Simulation summary

We ran HSE06 hybrid DFT on the Vac_O⁰ defect (next to 1 Ge, 1 Hf and 1 Si) in orthorhombic HfGeSi2O8 in Immm (36-atom simulation cell) and found that its theoretical largest spacing between adjacent energy levels near the Fermi level is 3.593 eV and its theoretical energy separation between the highest filled and lowest empty states is 3.593 eV.
When the Hf_Sc defect in tetragonal ScRhAu2 in I4/mmm (sublattice concentration 1/9) is calculated with PBEsol+DMFT, the largest paramagnetic-state d-shell local moment at long times is 0.047 Bohr magnetons and the maximum equal-time d-shell moment is 1.138 Bohr magnetons.